Simulation summary

Crystal; Space group; Method; Remark; Formation energy referenced to the Imma phases of Ca3GeO and Ca3GeS [meV per atom]
Ca6Ge2SO; C2/m; DFT-HSE06; doubtful: it includes the strain energy of another functional's geometry; 34.65